First-principles data

Crystal  Space group  Case  Functional  Result
trigonal Ga2InP3  P3m1  under biaxial strain of -2.4% in the (11-20) plane  GGA-PBE  strain-induced change in total energy 12.65 meV atom⁻¹; direction-averaged in-plane stress σip (positive for tension) -3.795 GPa
cubic AlCoMnNb  F-43m  under biaxial strain of -1% in the (001) plane  PW91  strain-induced change in total energy 3.322 meV atom⁻¹; direction-averaged in-plane stress σip (positive for tension) -3.920 GPa
CuAu-ordered AlGaN2  -  under biaxial strain of +1% in the (001) plane  vdW-DF  strain-induced change in total energy 1.820 meV atom⁻¹; direction-averaged in-plane stress σip (positive for tension) 2.478 GPa
rhombohedral Co3GeRuSi3  R3  -0.8% uniaxial strain parallel to [11-20]  PET-OMat-S (machine-learned potential)  strain-induced change in total energy 0.558 meV atom⁻¹; stress along the uniaxial loading direction (positive for tension) -1.918 GPa